Computed values

- rutile GeO2 [P42/mnm]: PBEsol energy relative to the Fd-3m structure -221.5 meV/atom
- hexagonal TiS2 [P63/mmc]: r²SCAN (remark: doubtful: it includes the strain energy of another functional's geometry) energy relative to the Fd-3m structure 156.4 meV/atom
- tetragonal SnS2 [I-42d]: PBE+D3(BJ)+SOC (remark: doubtful: it includes the strain energy of another functional's geometry) energy relative to the Fd-3m structure 107.7 meV/atom